Simulation summary

When BaSrZn2O2S2 (space group Amm2) (-0.75% biaxial strain in the (001) plane) is calculated with r2SCAN+rVV10, the conduction-band effective mass is 0.43 m_0.
When Be3ZnO3Se (space group Pm) is calculated with PBE, the conduction-band effective mass is 0.38 m_0.